With the RPA on formation and cohesion (on r2SCAN's orbitals), we obtain for AuZn (P63/mmc) an energy of formation from the elements within the RPA of -0.13 eV/atom and an atomisation energy per atom within the random phase approximation (RPA) of 2.32 eV/atom. Experimentally, AuZn (Pm-3m) has a formation enthalpy of -46.1 kJ/mol (298 K).
Calculations on Ga₃Zr₄C₆ (P6₃/mmc) with r2SCAN yield a modulus of elasticity in shear of 152 GPa and an E of 363 GPa.
Calculations on CoRa₄O₆ (R3̄c) with r2SCAN (on a learned potential's structures, which DFT didn't relax again where its forces were small, with any size correction from that potential's own relaxations) yield a migration energy for vacancy-mediated O diffusion along the most favorable pathway of 0.39 eV.
With r2SCAN, we obtain for ZrY₃N₄ (Cmmm) a net magnetization of 0.0 μB/atom.
Calculations on Mg₃SeS₂ (Cc) (gap: HSE06) with the Bethe-Salpeter equation (on r2SCAN's bands, from HSE06's gap) yield a first bright exciton energy (based on the HSE06 gap) of 3.90 eV.
With r2SCAN, we obtain for Bi2InNbO7 (Imma) a bulk modulus of 160 GPa.
With r2SCAN, we obtain for Bi₂Ag₂Ca(010) surface (Cmcm) a molecular NH₃ adsorption energy (DFT, r2SCAN) of -0.77 eV.
With the study of doping limits (r2SCAN, against HSE06's band edges), we obtain for Sn4GeTe4Se (R3m) an E_C − E_F at the n-type doping limit of 0.628 eV and a p-type pinning level E_pin − E_VBM of -0.55 eV.